DFT results

* Mo4CoSi (I422): DFT (r2SCAN) V/N 14.1 Å³ per atom